DFT results

DFT (r2SCAN) predicts that Ba2NiZn6 [P-3m1] has a ρλ figure of merit along the worst transport axis of 20.8 ×10⁻¹⁶ Ω m².

DFT (r2SCAN) predicts that hexagonal YbGa₂ [P6₃/mmc, No. 194] has a ρλ figure of merit along the worst transport axis of 76.1 ×10⁻¹⁶ Ω m².

DFT (r2SCAN) predicts that Sc2RuIn3 [P63/mmc] has a ρλ figure of merit along the worst transport axis of 34.2 ×10⁻¹⁶ Ω m² and a degree of spin polarization of the current of -6 %.

r²SCAN+rVV10 gives monoclinic Ag₂MnV₂Te₆ [C2/m, No. 12] a ρλ figure of merit along the worst transport axis of 102 ×10⁻¹⁶ Ω m² and a degree of spin polarization of the current of -26 %.